HSE06 on r2SCAN geometries predicts that a Zn atom (bonded to 4 O; 3.85 Å from the defect) at an O vacancy (charge +2; the missing O was bonded to 2 In and 1 Ga; nearest metals In at 2.1 Å, In at 2.5 Å, Ga at 2.6 Å, Ga at 3.2 Å and Zn at 3.6 Å) in amorphous InGaZnO4 of low density (5.53 g/cm³) (remark: such values missed their lab check; a learned potential made the glass; includes a lasting rearrangement of the glass) has a ⁶⁷Zn quadrupolar coupling constant C_Q of 22.9 MHz.